First-principles data

Within PBEsol on HSE06 geometries, Ir on Zn's site in wurtzite ZnO (space group P63mc) (charge 0, spin 3/2, about C3v symmetry, nucleus: Ir with 4 O at 2.13 to 2.15 Å, part of the defect and with the most spin) (remark: transition-metal guests' couplings missed their lab check; much of the isotropic part may be the PAW potential's error; the PAW potential made test molecules' isotropic parts too large; the orbital term is left out, and may be large; the isotropic part lacks core polarization) is found to have an isotropic ¹⁹³Ir hyperfine coupling a of -43.8 MHz.